DFT results

crystal	system	functional	remark	result
gaseous RuBr(CO)4	name: bromotetracarbonylruthenium	ωB97M-V//ωB97X-D3(BJ)	-	Ru 4d share of the extra electron's orbital in the relaxed anion 47 %; C 2p share of the extra electron's orbital in the relaxed anion 19 %; O 2p share of the extra electron's orbital in the relaxed anion 13 %; C 2s share of the extra electron's orbital in the relaxed anion 10 %; Br 4p share of the extra electron's orbital in the relaxed anion 8 %; root-mean-square radius of the extra electron's orbital in the relaxed anion 1.9 Å
gaseous RuBr2	name: ruthenium dibromide	ωB97M-V//ωB97X-D3(BJ)	-	Ru 4d share of the extra electron's orbital in the relaxed anion 60 %; Ru 5s share of the extra electron's orbital in the relaxed anion 33 %; Br 4p share of the extra electron's orbital in the relaxed anion 6 %; root-mean-square radius of the extra electron's orbital in the relaxed anion 1.6 Å
gaseous RuF2(CO)2	name: dicarbonyldifluororuthenium	ωB97M-V//ωB97X-D3(BJ)	-	Ru 4d share of the extra electron's orbital in the relaxed anion 69 %; F 2p share of the extra electron's orbital in the relaxed anion 17 %; O 2p share of the extra electron's orbital in the relaxed anion 7 %; C 2p share of the extra electron's orbital in the relaxed anion 6 %; root-mean-square radius of the extra electron's orbital in the relaxed anion 1.5 Å
gaseous RuMeCl3	name: trichloro(methyl)ruthenium	ωB97M-V//ωB97X-D3(BJ)	a ground state's spin is unsure	Ru 4d share of the extra electron's orbital in the relaxed anion 75 %; Cl 3p share of the extra electron's orbital in the relaxed anion 22 %; root-mean-square radius of the extra electron's orbital in the relaxed anion 1.6 Å
gaseous Ru(CO)3(PMe3)	name: tricarbonyl(trimethylphosphine)ruthenium	ωB97M-V//ωB97X-D3(BJ)	-	Ru 4d share of the extra electron's orbital in the relaxed anion 31 %; C 2p share of the extra electron's orbital in the relaxed anion 28 %; O 2p share of the extra electron's orbital in the relaxed anion 12 %; Ru 5s share of the extra electron's orbital in the relaxed anion 8 %; P 3p share of the extra electron's orbital in the relaxed anion 8 %; P 3s share of the extra electron's orbital in the relaxed anion 4 %
gaseous Ru(acac)3	name: tris(acetylacetonato)ruthenium	ωB97M-V//ωB97X-D3(BJ)	-	Ru 4d share of the extra electron's orbital in the relaxed anion 85 %; O 2p share of the extra electron's orbital in the relaxed anion 8 %; C 2p share of the extra electron's orbital in the relaxed anion 5 %; root-mean-square radius of the extra electron's orbital in the relaxed anion 1.4 Å
gaseous RuF2(NH2)	name: amidodifluororuthenium	ωB97M-V//ωB97X-D3(BJ)	-	Ru 4d share of the extra electron's orbital in the relaxed anion 72 %; Ru 5s share of the extra electron's orbital in the relaxed anion 23 %; root-mean-square radius of the extra electron's orbital in the relaxed anion 1.4 Å
gaseous Ru(NH2)3	name: triamidoruthenium	ωB97M-V//ωB97X-D3(BJ)	-	Ru 4d share of the extra electron's orbital in the relaxed anion 67 %; Ru 5s share of the extra electron's orbital in the relaxed anion 28 %; N 2p share of the extra electron's orbital in the relaxed anion 4 %; root-mean-square radius of the extra electron's orbital in the relaxed anion 1.6 Å